Computed values

| crystal | case | theory | remark | saddle-point energy with respect to the gaseous reactant [eV] |
|---|---|---|---|---|
| reaction Rh(C2H4)2(acac)* → Rh(CH3C(O)CHC(CH2)O)(C2H4)2* + H* on Rh(111) precovered with 1.3 acac per nm² | 1.57 nm² cell, acac: acetylacetonate | r2SCAN+rVV10//rev-vdW-DF2 | the same calculation in rev-vdW-DF2 missed its lab check on clean surfaces' barriers; any barrier to entering the layer is left out; the slab's lower magnetic state isn't used | -2.46 |
| the reaction SiI3OCH(CH3)2* → SiI2OCH(CH3)2* + I* on Si/Ti-terminated Ti5Si3(0001) | - | RPBE//rev-vdW-DF2 | the program warned about an electronic state; it probably has a faster way to split | -1.20 |
| elementary step Ru(acac)3* → Ru(CH₃C(O)CHC(CH₂)O)(acac)2* + H* on Ru(10-15) with 4.1 CH₃ nm⁻² preadsorbed | 1.69 nm² cell, acac: acetylacetonate | RPBE//rev-vdW-DF2 | any barrier to entering the layer is left out | 3.08 |
| bond cleavage in (CH₃)₃CNH₂* to yield CH₃C(CH₂)(CH₃)NH₂* and H* on Mo(110) with an acetylacetonate adlayer of 2.3 ligands nm⁻² | 1.75 nm² cell, acac: acetylacetonate | rev-vdW-DF2 | this method missed its lab check on clean surfaces' barriers; the layer has a lower arrangement that the search missed; any barrier to entering the layer is left out | -0.17 |